We ran DFT (r2SCAN) on the Ba-Ir-Ag-Ga compound BaIrAgGa$_{2}$ [P4/mmm] and found that its elastic stiffness C11 is 241 GPa, its elastic stiffness C12 is 11.3 GPa, its elastic stiffness C13 is 12.2 GPa, its elastic stiffness C33 is 171 GPa, its elastic stiffness C44 is 6.8 GPa and its elastic stiffness C66 is 10.2 GPa.
When Ca$_{2}$ScSbO$_{6}$ [P2$_{1}$/m] is calculated with DFT (r2SCAN), the elastic stiffness C44 is 101 GPa, the elastic stiffness C55 is 92.9 GPa, the elastic stiffness C66 is 86.2 GPa, the elastic stiffness C15 is -3.6 GPa, the elastic stiffness C25 is 1.7 GPa and the elastic stiffness C35 is 1.2 GPa.